With r2SCAN + spin-orbit coupling, we obtain for hole transport in ZrBa4N4 (P-1, no. 2) (remark: The undoped crystal's own electrons and holes change the coefficient by 10 μV/K or more up to 10¹⁸ per cm³ at 900 K, and the second set's often at heavier doping and lower temperature too. Those values hang on the gap, and on giving electrons and holes the same relaxation time. r2SCAN usually makes a gap too narrow. HSE06 gives these bands a gap of 1.84 eV) a Seebeck coefficient at 900 K (doping 1e+18 per cm³) of 690 μV/K, a Seebeck coefficient at 900 K (doping 1e+19 per cm³) of 523 μV/K, a Seebeck coefficient at 900 K (doping 1e+20 per cm³) of 327 μV/K and a Seebeck coefficient at 900 K (doping 1e+21 per cm³) of 144 μV/K.
Calculations on holes in BiGa2BO6 (C2/c) with r2SCAN + spin-orbit coupling yield a Seebeck coefficient at 900 K (doping 1e+18 per cm³) of 771 μV/K, a Seebeck coefficient at 900 K (doping 1e+19 per cm³) of 573 μV/K, a Seebeck coefficient at 900 K (doping 1e+20 per cm³) of 375 μV/K and a Seebeck coefficient at 900 K (doping 1e+21 per cm³) of 178 μV/K.
With HSE06 + spin-orbit coupling, we obtain for electrons in the conduction band of PdK2CsF5 (P4/mbm, no. 127) (remark: The electrons are so heavy that they may hop rather than move in bands, which the calculation assumes) a Seebeck coefficient at 900 K (doping 1e+18 per cm³) of -810 μV/K, a Seebeck coefficient at 900 K (doping 1e+19 per cm³) of -612 μV/K, a Seebeck coefficient at 900 K (doping 1e+20 per cm³) of -412 μV/K and a Seebeck coefficient at 900 K (doping 1e+21 per cm³) of -207 μV/K.
With r2SCAN + spin-orbit coupling, we obtain for electrons in the conduction band of Ta2Sr3O8 (R-3m, no. 166) a Seebeck coefficient at 900 K (doping 1e+18 per cm³) of -533 μV/K, a Seebeck coefficient at 900 K (doping 1e+19 per cm³) of -336 μV/K and a Seebeck coefficient at 900 K (doping 1e+20 per cm³) of -154 μV/K.
Calculations on hole transport in Ga2ZnS4 (P-42m, no. 111) with r2SCAN + spin-orbit coupling yield a Seebeck coefficient at 900 K (doping 1e+18 per cm³) of 802 μV/K, a Seebeck coefficient at 900 K (doping 1e+19 per cm³) of 604 μV/K, a Seebeck coefficient at 900 K (doping 1e+20 per cm³) of 406 μV/K and a Seebeck coefficient at 900 K (doping 1e+21 per cm³) of 216 μV/K.
Calculations on hole transport in Ba3Te2Se (Immm, no. 71) with HSE06 + spin-orbit coupling yield a Seebeck coefficient at 900 K (doping 1e+18 per cm³) of 660 μV/K, a Seebeck coefficient at 900 K (doping 1e+19 per cm³) of 463 μV/K, a Seebeck coefficient at 900 K (doping 1e+20 per cm³) of 273 μV/K and a Seebeck coefficient at 900 K (doping 1e+21 per cm³) of 117 μV/K.
With HSE06 + spin-orbit coupling, we obtain for electrons in the conduction band of AlSbO4 (Cmmm, no. 65) a Seebeck coefficient at 900 K (doping 1e+18 per cm³) of -491 μV/K, a Seebeck coefficient at 900 K (doping 1e+19 per cm³) of -296 μV/K and a Seebeck coefficient at 900 K (doping 1e+20 per cm³) of -124 μV/K.
Calculations on holes in Ba3P4 (Fdd2) with HSE06 + spin-orbit coupling yield a Seebeck coefficient at 900 K (doping 1e+18 per cm³) of 602 μV/K, a Seebeck coefficient at 900 K (doping 1e+19 per cm³) of 516 μV/K, a Seebeck coefficient at 900 K (doping 1e+20 per cm³) of 324 μV/K and a Seebeck coefficient at 900 K (doping 1e+21 per cm³) of 153 μV/K.
Calculations on electrons in the conduction band of SrBa3Si8O8N8 (P1, no. 1) with HSE06 + spin-orbit coupling yield a Seebeck coefficient at 900 K (doping 1e+18 per cm³) of -616 μV/K, a Seebeck coefficient at 900 K (doping 1e+19 per cm³) of -418 μV/K, a Seebeck coefficient at 900 K (doping 1e+20 per cm³) of -220 μV/K and a Seebeck coefficient at 900 K (doping 1e+21 per cm³) of -66 μV/K.
Calculations on electrons in LiBiF6 (R-3) with r2SCAN + spin-orbit coupling yield a Seebeck coefficient at 900 K (doping 1e+18 per cm³) of -677 μV/K, a Seebeck coefficient at 900 K (doping 1e+19 per cm³) of -479 μV/K, a Seebeck coefficient at 900 K (doping 1e+20 per cm³) of -284 μV/K and a Seebeck coefficient at 900 K (doping 1e+21 per cm³) of -114 μV/K.
Calculations on hole transport in BaLiBS3 (P21/c, no. 14) with HSE06 + spin-orbit coupling yield a Seebeck coefficient at 900 K (doping 1e+18 per cm³) of 682 μV/K, a Seebeck coefficient at 900 K (doping 1e+19 per cm³) of 484 μV/K, a Seebeck coefficient at 900 K (doping 1e+20 per cm³) of 288 μV/K and a Seebeck coefficient at 900 K (doping 1e+21 per cm³) of 107 μV/K.
With r2SCAN + spin-orbit coupling, we obtain for electrons in the conduction band of GaCuCl4 (P-42c, no. 112) a Seebeck coefficient at 900 K (doping 1e+18 per cm³) of -554 μV/K, a Seebeck coefficient at 900 K (doping 1e+19 per cm³) of -357 μV/K, a Seebeck coefficient at 900 K (doping 1e+20 per cm³) of -173 μV/K and a Seebeck coefficient at 900 K (doping 1e+21 per cm³) of -48 μV/K.
With HSE06 + spin-orbit coupling, we obtain for electrons in Ba4ZrTi3O12 (R-3m) a Seebeck coefficient at 900 K (doping 1e+18 per cm³) of -631 μV/K, a Seebeck coefficient at 900 K (doping 1e+19 per cm³) of -434 μV/K, a Seebeck coefficient at 900 K (doping 1e+20 per cm³) of -248 μV/K and a Seebeck coefficient at 900 K (doping 1e+21 per cm³) of -121 μV/K.
With r2SCAN + spin-orbit coupling, we obtain for hole transport in InScTe3 (Cmc21, no. 36) (remark: The undoped crystal's own electrons and holes change the coefficient by 10 μV/K or more up to 10¹⁸ per cm³ at 600 K and up to 10¹⁹ at 900 K, and the second set's often at heavier doping and lower temperature too. Those values hang on the gap, and on giving electrons and holes the same relaxation time. r2SCAN usually makes a gap too narrow. HSE06 gives these bands a gap of 0.86 eV) a Seebeck coefficient at 900 K (doping 1e+18 per cm³) of 43 μV/K, a Seebeck coefficient at 900 K (doping 1e+19 per cm³) of 248 μV/K, a Seebeck coefficient at 900 K (doping 1e+20 per cm³) of 188 μV/K and a Seebeck coefficient at 900 K (doping 1e+21 per cm³) of 57 μV/K.
With HSE06 + spin-orbit coupling, we obtain for holes in Mg2TeS (R3m) a Seebeck coefficient at 900 K (doping 1e+18 per cm³) of 604 μV/K, a Seebeck coefficient at 900 K (doping 1e+19 per cm³) of 406 μV/K, a Seebeck coefficient at 900 K (doping 1e+20 per cm³) of 211 μV/K and a Seebeck coefficient at 900 K (doping 1e+21 per cm³) of 66 μV/K.
Calculations on electrons in the conduction band of Ba2B10O17 (P-1, no. 2) with HSE06 + spin-orbit coupling yield a Seebeck coefficient at 900 K (doping 1e+18 per cm³) of -678 μV/K, a Seebeck coefficient at 900 K (doping 1e+19 per cm³) of -480 μV/K, a Seebeck coefficient at 900 K (doping 1e+20 per cm³) of -288 μV/K and a Seebeck coefficient at 900 K (doping 1e+21 per cm³) of -126 μV/K.